Computed values

r²SCAN+rVV10 shifted to the HSE06 gap gives triclinic C13H11NNiO6 in P-1 a refractive index at long wavelengths of 1.77, an electronic permittivity of 3.13, a refractive index at 589 nm of 1.81, a birefringence at long wavelengths of 0.250, a birefringence at 589 nm of 0.277 and a Abbe number of 26.